Computed values

## the CsCl-type NiAl(110) / 4 atomic planes of Mo2N (fcc metal with ordered N in half of its octahedral holes)(001) / CsCl-type NiAl(110) junction, listed from the bottom up, matched at 3:2:3 surface cells, strained by up to 3.2%, each crystal's close-packed rows turned from the last one's by 11° then 11°
DFT-PBEsol results
remark: the same calculation in r2SCAN missed its lab check; an idealized interface
interfacial work of adhesion, Mo2N to upper NiAl: 2.58 J/m2

## the coherent interface of Al(111) with Ti-terminated TiN(111), matched at 1:1 surface cells, rotated by 0°, TiN strained by -5.6% and -5.6%
RPBE results
remark: the same calculation in r2SCAN missed its lab check; an idealized interface; the partner is strained, as a thick film wouldn't be
work of adhesion per unit area: 3.63 J/m2

## the bcc W(110) / one sheet of graphene / fcc Cu(111) junction, listed from the bottom up, matched at 7:9:9 surface cells, strained by up to 2.6%, each crystal's close-packed rows turned from the last one's by 6° then 0°, taking the sheet's zigzag rows
r²SCAN+rVV10 results
remark: the same calculation in r2SCAN missed its lab check; an idealized interface
work of adhesion (between the lower W and the graphene): 1.32 J/m²
work of adhesion (between the graphene and the upper Cu): 0.81 J/m²

## interface between bcc Ta(110) and hcp Ru(0001), lowest-energy arrangement of 3 small cells, stack read upward, surface cells matched 9:11, imposed strain up to 0.1%, close-packed-row misorientation 5°, two-plane interfacial mixing by random swaps of ~25% of those planes' atoms
DFT-PBEsol results
remark: the same calculation in r2SCAN missed its lab check; the mixing is imposed, and needn't be stable
adhesion work W_a of Ru on underlying Ta, inclusive of the demixing energy: 5.94 J/m2

## the N-terminated rock-salt TaN(111) / CsCl-type NiAl(110) junction, listed from the bottom up, matched at 11:8 surface cells, strained by up to 1.8%, each crystal's close-packed rows turned from the last one's by 8°
DFT-r2SCAN results
remark: this method missed its lab check; an idealized interface
work of adhesion between TaN (bottom) and NiAl (top): 1.27 J/m2

## C54 TiSi2(001) / 4 atomic planes of hcp Ti(0001) / bcc Mo(110) junction, stack order bottom-up, domain matching of 7:19:21 surface cells, strains within 2.9%, in-plane rotations of close-packed directions of 11° and 0° across successive interfaces, axis convention a < b < c
RPBE results
remark: the same calculation in r2SCAN missed its lab check; an idealized interface; a lower structure may exist
work of adhesion (between the lower TiSi2 and the Ti): 3.28 J/m²
work of adhesion between the Ti and the upper Mo: 4.21 J/m2

## interface between hcp Ti(0001) and fcc Ir(111), written bottom/top, 13:16 surface unit cells matched, mismatch strain up to 1.4%, each crystal twisted by 14° from the previous one (close-packed rows)
DFT-PBEsol results
remark: the same calculation in r2SCAN missed its lab check; an idealized interface
work of adhesion between lower Ti and upper Ir: 5.81 J/m2

## bcc W(110) / δ-Ni2Si(010) junction, written bottom/top, 9:2 surface unit cells matched, mismatch strain up to 2.1%, each crystal twisted by 6° from the previous one (close-packed rows)
RPBE results
remark: the same calculation in r2SCAN missed its lab check; an idealized interface
work of adhesion between the lower W and the upper Ni2Si: 3.76 J/m2